Simulation summary

- bare Mo(110), band of the B-F stretch of F bonded to B (one mode per cell) at the reacting site before the step F* + BF2* → BF3 (earlier: BF3 dissociates at its bond to F), 1.1 nm² cell: DFT-PBEsol mean length of the bonds involved in the stretch 1.332 Å
- bare α-Al2O3(0001), band of the antisymmetric Si-C stretch of CH3 bonded to Si (mixed with the rock of CH3 bonded to Si; 2 modes per cell) at the reacting site after the step SiMe3(NMe2) → SiMe3* + NMe2*, 1.4 nm² cell: DFT-PBEsol (remark: other bonds also changed, which the equation doesn't show; the product may have lower forms) mean length of the bonds involved in the stretch 1.865 Å
- α-cristobalite SiO2(101) with 4.9 single silanols per nm², band of the O-H stretch of OH bonded to Hf and Si (one mode per cell) at the reacting site before the step O-HfCl2(OH)* + H2O → O-HfCl(OH)2* + HCl (earlier: HfCl4 binds at O-H and loses Cl as HCl, then H2O replaces the grafted group's Cl with OH, releasing HCl), 1.6 nm² cell: DFT-PBEsol mean length of the bonds involved in the stretch 0.981 Å
- a-InGaZnO4 terminated by OH at an areal density of 6.9 nm⁻², band of the symmetric Si-O stretch of O bonded to Ga and Si (mixed with the Ga-O stretch of O bonded to Ga and Si; one mode per cell) at the reacting site after the step O-H* + O-SiH2(NHtBu)* → (O)2SiH2* + tBuNH2 (earlier: SiH2(NHtBu)2 binds at O-H and loses NHtBu as tBuNH2), 1.2 nm² supercell: rev-vdW-DF2 (remark: one small patch, and a learned potential made the glass; the product may have lower forms) mean length of the bonds involved in the stretch 1.643 Å
- NH2/H-terminated AlN(10-10) (one NH2 on each surface Al, one H on each surface N), band of the N-C stretch of CH2 bonded to C and N (mixed with the N-C stretch of CH3 bonded to N; 2 modes per cell) at the reacting site after the step N-H* + Hf(NEtMe)4 → N-Hf(NEtMe)3* + HNEtMe, 0.9 nm² supercell: r2SCAN+rVV10 (remark: the product may have lower forms) mean length of the bonds involved in the stretch 1.453 Å
- hydroxylated monoclinic HfO2(-111), with 2.3 terminal OH and 2.3 bridging OH per nm², band of the symmetric C-H stretch of CH3 bonded to C (one mode per cell) at the reacting site after the step O-H* + AlEt3 → O-AlEt2* + C2H6, 1.3 nm² cell: r2SCAN+rVV10 (remark: the product may have lower forms) mean length of the bonds involved in the stretch 1.098 Å, Cartesian force constant of the bonded pair projected onto the bond axis 28.1 eV/Å²
- (0001)-oriented hexagonal La2O3 with a hydroxylated surface (OH coverage: 10.0 nm⁻²), band of the Hf-O stretch of OH bonded to Hf and two La (mixed with the skeletal bend at La bonded to eight O; one mode per cell) at the reacting site after the step O-HfCl3* + H2O → O-HfCl2(OH)* + HCl (earlier: HfCl4 binds at O-H and loses Cl as HCl), 1.2 nm² supercell: rev-vdW-DF2 (remark: one of several forms of this termination; the product may have lower forms) mean length of the bonds involved in the stretch 2.105 Å
- Ru(0001) (clean), band of the antisymmetric Ru-N stretch of NH2 bonded to two Ru (one mode per cell) at the reacting site before the step NH2* → NH* + H* (earlier: NH2 is adsorbed alone), 1.0 nm² supercell: rev-vdW-DF2 mean length of the bonds involved in the stretch 2.113 Å
- Rh(111) (clean), band of the C-H stretch of CH bonded to two C and Rh (the higher in wavenumber of 2 such; 4 modes per cell) at the reacting site before the step C5H5* + H* → CpH (earlier: CpH dissociates at a bond to H), 1.0 nm² supercell: rev-vdW-DF2 mean length of the bonds involved in the stretch 1.093 Å
- a-Si3N4 with NH2 and NH surface densities of 4.3 and 4.3 nm⁻², band of the N-H stretch of hydrogen-bonded NH bonded to two Si (one mode per cell) at the reacting site before the step N-H* + Hf(NMe2)4 → N-Hf(NMe2)3* + HNMe2, 1.2 nm² supercell: r2SCAN+rVV10 (remark: one small patch, and a learned potential made the glass) mean length of the bonds involved in the stretch 1.015 Å, Cartesian force constant of the bonded pair projected onto the bond axis 39.7 eV/Å², hydrogen-bonded H···N separation 2.03 Å
- Ir(111) + 1/4 ML O (fcc hollows, 2×2), band of the symmetric Ir-O stretch of O bonded to two Ir and Ru (one mode per cell) at the reacting site after the step RuCp2 → Ru(C5H5)* + C5H5*, 1.0 nm² supercell: rev-vdW-DF2 (remark: the product may have lower forms) mean length of the bonds involved in the stretch 2.108 Å
- cubic (zinc-blende) ZnS(110) with H2S adsorbed two-thirds molecularly and one-third dissociatively as SH and H, at one molecule per surface Zn site, band of the S-H stretch of hydrogen-bonded SH2 bonded to Zn (the higher in wavenumber of 2 such; one mode per cell) at the reacting site before the step S-H* + MoO2Cl2 → S-MoO2Cl* + HCl, 1.2 nm² supercell: DFT-PBEsol mean length of the bonds involved in the stretch 1.404 Å